With r2SCAN meta-GGA, we obtain for interstitial N at the (112)[1-10] symmetric tilt grain boundary in C11b WSi2 (most stable interstitial site, one solute atom per 0.82 nm²) (remark: not checked against measurements) a segregation energy from an interstitial site in bulk WSi2 (negative if bound) of -1.55 eV.
Calculations on gas-phase ligand exchange between SiCl$_{4}$ and Al(C$_{2}$H$_{5}$)$_{3}$ to form SiCl$_{3}$CH$_{2}$CH$_{3}$ and Al(C$_{2}$H$_{5}$)$_{2}$Cl with ωB97M-V//ωB97X-D3(BJ) (remark: not checked against measurements) yield a reaction enthalpy at 298 K of -115.6 kJ/mol, a Gibbs energy of reaction at 100 °C and 1 bar of -122.0 kJ/mol, a Gibbs energy of reaction at 200 °C and 1 bar of -123.9 kJ/mol, a Gibbs energy of reaction at 300 °C and 1 bar of -125.7 kJ/mol and a Gibbs energy of reaction at 400 °C and 1 bar of -127.6 kJ/mol.
With ωB97X-D3(BJ), we obtain for an intermediate of the gas-phase ligand exchange Ru(EtCp)2 + AlCl3 → Ru(EtCp)Cl + Al(EtCp)Cl2 (spin singlet, original and newly formed bonds coexisting) a Al-C distance (bond that the reaction forms) of 1.97 Å and a Al-C Mayer bond order (bond that the reaction forms) of 0.87.
With HISS + transition-state theory with r2SCAN prefactors, we obtain for V_O in a-In-Ga-O (In:Ga = 1:5) (180-atom supercell, sample 2) (remark: a learned potential made the glass; not checked against measurements) a log10 of the defect's diffusivity in cm²/s (charge +2, at 100 °C) of -23.1, a log10 of the defect's diffusivity in cm²/s (charge +2, at 200 °C) of -18.7, a log10 of the defect's diffusivity in cm²/s (charge +2, at 300 °C) of -15.8 and a log10 of the defect's diffusivity in cm²/s (charge +2, at 400 °C) of -13.8.
With r2SCAN+rVV10, we obtain for initially clean monoclinic HfO$_{2}$($\bar{1}$11) with 1.5 × 10¹⁴ O atoms per cm² replaced, each by 2 Cl atoms (in-plane supercell area: 1.31 nm2) (remark: from a provisional projection) a mean ICOHP of the intact back bonds to O before the modification (surface Hf bonded to 1 Cl of the added atoms) of -4.36 eV and a mean ICOHP of the intact back bonds to O after the modification (surface Hf bonded to 1 Cl of the added atoms) of -4.40 eV.
With PBE0-D3(BJ)//ωB97X-D3(BJ), we obtain for gaseous TiOCl2 (name: dichlorooxotitanium) (remark: not checked against measurements) a vertical ionization energy of 11.41 eV, an adiabatic ionization energy of 10.96 eV, a vertical electron affinity of 2.25 eV, an adiabatic electron affinity of 2.52 eV and an anion vertical detachment energy of 2.84 eV.
Calculations on the reaction iPrOH → C3H7O* + H* (by C-H scission, with the H going to the surface's N; iPrOH = isopropanol) on clean TiN(100) (1.16 nm² periodic slab model) with r2SCAN+rVV10 (remark: this method missed its lab check on barriers; its electronic state is in doubt) yield an activation barrier (from the adsorbed state) of 1.25 eV and a transition-state energy (relative to the separated reactants) of 0.30 eV.
With scalar-relativistic r2SCAN, we obtain for an isolated system of one neutral magnesium atom and one neutral bismuth atom (lowest electronic state found, unrestricted calculation) a net number of unpaired spins (0.6 Å apart) of 1, a net number of unpaired spins (0.7 Å apart) of 1, a net number of unpaired spins (0.8 Å apart) of 1, a net number of unpaired spins (0.9 Å apart) of 1, a net number of unpaired spins (1 Å apart) of 1 and a net number of unpaired spins (1.1 Å apart) of 1.
With r2SCAN + Boltzmann transport with a constant mean free path, we obtain for Pt$_{5}$Ga$_{3}$ (#65) (geometry optimized at the r²SCAN level, axis convention c < a < b) (remark: this method missed its lab check; the lattice has imaginary phonons at 295 K in one or more functionals; so anisotropic that a polycrystal's value can lie far from the mean) an ordinary weak-field Hall coefficient at 295 K (negative if electron-like) (field along a) of -3.67 ×10⁻¹⁰ m³/C, an ordinary weak-field Hall coefficient at 295 K (negative if electron-like) (field along b) of -2.85 ×10⁻¹⁰ m³/C, an ordinary weak-field Hall coefficient at 295 K (negative if electron-like) (field along c) of -2.05 ×10⁻¹⁰ m³/C and an ordinary weak-field Hall coefficient at 295 K (negative if electron-like) (averaged over directions) of -2.85 ×10⁻¹⁰ m³/C.
Calculations on the gas-phase dissociative ionization e⁻ + GaMe2(OH) → GaMe(OH) + CH3⁺ + 2 e⁻ with CCSD(T)//ωB97X-D3(BJ) (remark: not checked against measurements) yield a thermochemical threshold energy at 0 K of 13.02 eV.
Calculations on the reaction CH3C(O)CHC(CH2)O* → CH2C(O)CHC(CH2)O* + H* on Mo(321) with harmonic transition-state theory on RPBE//rev-vdW-DF2 yield a log10 of the forward rate constant in s⁻¹ (200 °C) of 5.7, a log10 of the forward rate constant in s⁻¹ (300 °C) of 6.9, a log10 of the forward rate constant in s⁻¹ (400 °C) of 7.8 and a log10 of the backward rate constant in s⁻¹ (300 °C, per site at unit coverages) of 4.4.
Calculations on the reaction Si-O + H2O → Si-OH + H-O of one molecule with one Si-O bond in Al$_{2}$SiO$_{5}$ glass (at one 1.57 Å bond picked for a low transition state, with the attacked Si bonded to 4 O, and the leaving O to 1 Si and 1 Al at an angle of 147° to the bond, with the molecule beside it, before it reacts) with r2SCAN+rVV10 (remark: a learned potential made the glass; other bonds change too) yield a Bader charge of the attacked Si of 3.24 e, a Bader charge of the leaving O of -1.61 e, a Bader charge of the molecule's O of -1.39 e and a Bader charge of the transferred H of 0.68 e.
Calculations on the Cl_Ti substitutional defect at the (113) twin boundary in C54-type TiSi$_{2}$ (one solute atom per 0.72 nm², Miller indices for the setting with short a, intermediate b and long c) with RPBE (remark: not checked against measurements; the solute relaxes over 1 Å off that site) yield a segregation energy from a substitutional site in bulk TiSi2 (negative if bound) (most stable site) of -2.82 eV.
With ωB97X-D3(BJ), we obtain for the activated complex in the gas-phase abstraction reaction of SnCl$_{2}$ with atomic hydrogen that yields SnCl and HCl (on the doublet potential energy surface) a Sn-Cl distance (breaking bond) of 2.62 Å, a Sn-Cl Mayer bond order (breaking bond) of 0.59, a H-Cl distance (forming bond) of 1.65 Å and a H-Cl Mayer bond order (forming bond) of 0.42.
With r2SCAN on r2SCAN+rVV10 geometries, we obtain for a C atom (in C2H5Zn; bonded to 2 H, C and Zn) of reacted ZnEt2 (split into C2H5Zn (on Ge) and C2H5 (on Si)) on H-terminated Si$_{0.5}$Ge$_{0.5}$(100)-(2×1) (one H per dimer atom) (areal coverage of 0.82 per square nanometer) (remark: one random arrangement of the alloy; other products may be lower) a Bader charge of C (ground state) of -0.26 e.
Calculations on In-substituted wurtzite Ga$_{0.75}$Sc$_{0.25}$N (12.5% cation-site substitution) (zero pressure, one Ga$_{30}$Sc$_{12}$In$_{6}$N$_{48}$ SQS, single-domain state) with r2SCAN meta-GGA (remark: not checked against measurements) yield an elastic constant C11 of 282 GPa, an elastic constant C12 of 133 GPa, an elastic constant C13 of 115 GPa, an elastic constant C33 of 253 GPa and an elastic constant C44 of 75 GPa.
With r2SCAN+rVV10 on r2SCAN geometries, we obtain for an extra Al atom in OSG (SiCOH) with a CH3:Si ratio of 1:3 (total charge 0, sample mean over the set of cells) (remark: not checked against measurements; the glass is a bond-switching model; a lower path may be missing) a barrier to migrate 10 Å from its lowest site of 2.25 eV.
With ωB97M-V//ωB97X-D3(BJ), we obtain for HfF$_{4}$ → HfF$_{3}$ + F (gas phase) (remark: not checked against measurements) a bond dissociation energy at 0 K of 6.94 eV.
Calculations on the reaction Ni(dmap)* + H* → Ni* + Hdmap* on Si-terminated NiSi2(111) (Hdmap: 1-dimethylamino-2-propanol, dmap: 1-dimethylamino-2-propoxide) with RPBE//rev-vdW-DF2 (remark: this method puts whole depositions too far uphill) yield a reaction energy (each species adsorbed separately) of 1.06 eV.
With r2SCAN+rVV10, we obtain for antipolar o-ZrO$_{2}$ (Pbca) with Ti substituted at 6.25% of the cation sites (+2% biaxial strain relative to the polar phase's (001) plane, lowest-energy orientation for this phase, one Zr$_{30}$Ti$_{2}$O$_{64}$ SQS cell) (remark: not checked against measurements) a shortest edge of the pseudocubic cell of 4.928 Å, a middle edge of the pseudocubic cell of 5.141 Å and a longest edge of the pseudocubic cell of 5.370 Å.
With optB88-vdW//rev-vdW-DF2, we obtain for AlB2-type ZrB$_{2}$ (#191) (remark: not checked against measurements) a harmonic enthalpy of formation at 298 K of -1.015 eV/atom.
Calculations on an adlayer of NiCp on Ni/Si-terminated NiSi(111) (1.16 nm² cell) with RPBE//rev-vdW-DF2 (remark: not checked against measurements; a forced packing, past saturation) yield a mean formation energy per adsorbate (5.2 per nm², against Ni(s), CH4(g) and H2(g)) of 7.11 eV.
With LAK on r2SCAN geometries, we obtain for an O atom (bonded to 1 In, 1 Ga and 1 Zn; 2.84 Å from the defect) at interstitial H (charge -1; as H on metal; nearest metals Zn at 1.6 Å, Ga at 1.9 Å, Zn at 2.3 Å, Ga at 2.8 Å and Ga at 3.0 Å) in amorphous In-Ga-Zn-O (In:Ga:Zn = 2:3:1) (remark: such values missed their lab check; a learned potential made the glass; usually not the lowest form at this charge) a quadrupole coupling C_Q of ¹⁷O of 3.96 MHz.
Calculations on an O atom (bonded to 3 In and 1 Ga; 3.64 Å from the defect) at interstitial H (charge -1; as a hydroxyl; nearest metals In at 2.5 Å, In at 2.5 Å, In at 2.8 Å, In at 3.0 Å and In at 3.1 Å) in non-crystalline In-Ga oxide of metal composition In:Ga = 3:1 with r2SCAN meta-GGA (remark: not checked against measurements; a learned potential made the glass; it may ionize in a larger cell; metals trap two of the electrons, and in HSE06 such forms are almost never as stable as charge +1; includes a lasting rearrangement of the glass; without the cell's charged background, about 0.2 eV higher per unit of positive charge; with the core hole its sign may differ) yield an initial-state O 1s binding-energy shift (relative to its element's mean in the defect-free film) of 0.21 eV and an initial-state O 1s binding-energy shift (relative to the same atom without the defect) of 0.01 eV.
Calculations on the reaction Si-H + H2O → Si-OH + H2 of one molecule with one Si-H bond in Si$_{40}$C$_{44}$H$_{60}$ model of a-SiC:H at 42 at% H (cleavage of one 1.49 Å bond chosen for a low-lying transition state, the Si under attack having one H neighbor at 1.49 Å and three C at 1.86, 1.90 and 1.92 Å, the leaving H bonded to 1 Si) with r2SCAN+rVV10 (remark: this method missed its lab check on reaction energies; the glass is a bond-switching model) yield a free energy of reaction (each gas at 1 bar, with the by-product removed to the gas, 25 °C) of -1.04 eV, a free energy of reaction (each gas at 1 bar, with the by-product removed to the gas, 400 °C) of -0.94 eV and a free energy of reaction (each gas at 1 bar, with the by-product removed to the gas, 900 °C) of -0.86 eV.
With rev-vdW-DF2//r2SCAN+rVV10, we obtain for acetic acid adsorbed on bare rutile TiO2(110) (coverage 0.87 per nm², reacted: split into C2H3O2 (on Ti) and H (on O), 1 O-H bond opened) (remark: depends on the slab's thickness; other products may be lower) a reactive adsorption energy from the gas (negative if exothermic) of -1.99 eV.
Calculations on an O atom (bonded to 1 In, 1 Ga and 1 Zn; 2.86 Å from the defect) at an O vacancy holding one H (charge +1; as H on metal; the missing O was bonded to 1 In, 1 Ga and 2 Zn; nearest metals Zn at 2.0 Å, Zn at 2.0 Å, In at 2.5 Å, Ga at 2.9 Å and Ga at 3.2 Å) in amorphous In-Ga-Zn-O (In:Ga:Zn = 3:1:2) with HSE06 on r2SCAN geometries (remark: such values missed their lab check; a learned potential made the glass) yield a quadrupole coupling C_Q of ¹⁷O of 5.41 MHz.
Calculations on the reaction [C5H7O2]* + Ru(EtCp)(NC4H4) → EtCp* + [C5H7O2]Ru(NC4H4) (Ru(EtCp)(NC4H4) = (ethylcyclopentadienyl)(pyrrolyl)ruthenium) at a full inhibitor layer of acetylacetone (enol) (bound by Hacac + NH2* → C5H7O2* + NH3; 3.4 per nm²) on a-Si$_{3}$N$_{4}$ surface bearing 4.3 NH$_{2}$ groups and 4.3 NH groups per nm² (lateral cell area 1.16 nm², under 10 Pa of gas) with transition-state theory on rev-vdW-DF2//r2SCAN+rVV10 (remark: not checked against measurements; from a constrained structure, not a true saddle; its edge-sharing tetrahedra may be unusually reactive; one patch of a glass that a learned potential made; the slab has a lower form; with estimated vibrations) yield a log10 of the rate constant of the reaction from the adsorbed state in s⁻¹ (250 °C) of -57.5.
Calculations on a single Ru adatom on Cu(100) with Pd in a quarter of its top layer with r2SCAN+rVV10 (remark: not checked against measurements; the added element's arrangement is assumed) yield a hopping diffusion barrier in the easiest direction of 0.801 eV and a barrier for exchange with a surface atom of 0.796 eV.
With rev-vdW-DF2, we obtain for an adlayer of OH on Pt(111) (1.29 nm² cell) (remark: at best metastable in rev-vdW-DF2; lies above a mixture of thinner and denser layers in rev-vdW-DF2) a work function (4.7 per nm²) of 6.14 eV and a mean Bader charge per adsorbate (4.7 per nm²) of -0.35 e.
With CCSD(T)//ωB97X-D3(BJ), we obtain for the gas-phase dissociative electron attachment e⁻ + PhNO2 → C6H4NO2⁻ (SMILES O=[N+]([O-])c1[c]cccc1) + H (parent molecule: nitrobenzene) (remark: not checked against measurements) a thermochemical threshold energy at 0 K of 2.83 eV.
With r2SCAN+rVV10//rev-vdW-DF2, we obtain for Ru(acac)3(ad) + O(ad) → Ru(CH$_{3}$C(O)CHC(CH$_{2}$)O)(acac)2(ad) + OH(ad) at the ruthenium (0001) surface (acac: acetylacetonate) (remark: this method puts whole depositions too far uphill; an adsorbed state has a lower form, perhaps behind a barrier; close to its periodic image, so may depend on the cell's size) a reaction energy (each species adsorbed separately) of -1.53 eV.